Mo2 Nb2 V3 (R-3m)
functional: r2SCAN
Mo NQCC (absolute value): 0.596 MHz
highest pure quadrupole resonance frequency of molybdenum: 0.172 MHz

La3 N1 Se2 (C2/c)
functional: r2SCAN+rVV10
average Bader volume per La atom: 22.6 Å3
average Bader volume per N atom: 18.9 Å3
average Bader volume per Se atom: 30.6 Å3

Ta14 W1 (P4_2/mnm)
functional: r2SCAN
calculated electronic band gap: 0.0 eV

Cu6 Ge1 Zn3 (P2_1/m)
functional: r2SCAN
average Bader charge of Cu: -0.07 e
average Bader charge of Zn: 0.17 e
average Bader charge of Ge: -0.10 e